{"compound": "a-InGaZnO4 obtained at a quenching rate of 270 K ps⁻¹", "system": "In atom (neighbours O at 2.01, 2.11, 2.15, 2.19 and 2.37 Å; nearest metal Ga at 3.00 Å; 2.38 Å from the defect) at an O vacancy (charge +2; the missing O was bonded to 1 In, 1 Ga and 2 Zn; nearest metals Ga at 2.2 Å, In at 2.4 Å, Zn at 2.7 Å, Zn at 2.9 Å and Ga at 3.3 Å)", "method": "HSE06 ΔSCF on r2SCAN geometries", "remark": "not checked against measurements; a learned potential made the glass; without the cell's charged background, about 0.2 eV higher per unit of positive charge", "core-level In 3d binding-energy shift (relative to its element's mean in the defect-free film) [eV]": 0.88}